Q: What does HSE06 on r²SCAN geometries give for B on In's site at the antiphase boundary on (110) in InAs (F-43m) (after sliding sideways from the ideal structure, charge 0) (remark: not checked against measurements; the reference site may not be converged)?
A: The segregation energy at the site closest to the fault plane (negative = bound) is -0.301 eV.

Task: estimate the HSE06 + Boltzmann transport with a constant mean free path result for YNi2Si2 (I4/mmm, No. 139) (r2SCAN structure) (remark: not checked against measurements).
Answer: orbital contribution to the transverse MR ratio (3-axis avg., B·λ = 100 T·nm) 0.88 %, orbital contribution to the transverse MR ratio (3-axis avg., B·λ = 1000 T·nm) 21 %, orbital contribution to the longitudinal magnetoresistance at Bλ = 100 T nm, averaged over x, y and z 0.45 % and orbital contribution to the longitudinal magnetoresistance at Bλ = 1000 T nm, averaged over x, y and z 11 %